{"formula": "Ba2ZnS3", "sg": "Pnma", "case": "-1% biaxial strain in the (001) plane", "xc": "GGA-PBE", "electron effective mass [m₀]": 0.56}
{"formula": "MgTe", "sg": "P6₃mc", "case": "at a pressure of 4.5 GPa", "xc": "r²SCAN", "electron effective mass [m₀]": 0.37}
{"formula": "MgCdZnO3", "sg": "Cm", "case": "+1.5% biaxial strain in the (001) plane, other dimensions held", "xc": "LDA", "electron effective mass [m₀]": 0.16}
{"formula": "Mg₂TiGeO₆", "sg": "R3", "case": "(0001)-plane biaxial strain: +2.4%", "xc": "GGA-PBEsol", "electron effective mass [m₀]": 1.28}
{"formula": "alpha-NaCoO₂", "xc": "GGA-PBEsol", "electron effective mass [m₀]": 1.06}
{"formula": "MgCo₇O₈", "sg": "P3m1", "xc": "LDA+U", "remark": "not the ground state", "electron effective mass [m₀]": 0.20}
{"formula": "InFe₃O₆", "sg": "R3", "xc": "GGA-PBEsol", "remark": "doubtful", "electron effective mass [m₀]": 3.78}
{"formula": "Pb5STe4", "sg": "I4/mmm", "case": "-1% biaxial strain in the (001) plane", "xc": "r²SCAN", "electron effective mass [m₀]": 0.20}
{"formula": "YScIn₂N₄", "sg": "Pm", "xc": "r²SCAN", "electron effective mass [m₀]": 0.26}
{"formula": "Ga₂AlPAs₂", "sg": "Pm", "case": "(001)-plane biaxial strain: +2%", "xc": "GGA-PBE", "electron effective mass [m₀]": 0.17}
{"formula": "NiO", "sg": "R3̄m", "case": "+1.2% uniaxial strain parallel to [0001]", "xc": "revPBE", "remark": "doubtful: the k-points may have missed a band edge, or a crossing of bands", "electron effective mass [m₀]": 1.00}
{"formula": "Zr₃Cl₄F₂", "case": "2D form, +0.75% in-plane uniaxial strain perpendicular to the shortest lattice vector", "xc": "GGA-PBEsol", "remark": "doubtful", "electron effective mass [m₀]": 1.12}
{"formula": "GeSi2N4", "sg": "P21/m", "xc": "PBE+D3(BJ)", "remark": "doubtful", "electron effective mass [m₀]": 0.51}
{"formula": "SnWO₅", "sg": "Pm", "xc": "GGA-PBEsol", "electron effective mass [m₀]": 0.50}
{"formula": "InGaAl₄N₆", "sg": "Cm", "case": "under biaxial strain of +1.6% in the (100) plane, other dimensions fixed", "xc": "GGA-PBEsol", "electron effective mass [m₀]": 0.24}
{"formula": "B₂O₃", "sg": "R3̄c", "case": "(0001)-plane biaxial strain: +1%", "xc": "r2SCAN+rVV10", "electron effective mass [m₀]": 0.66}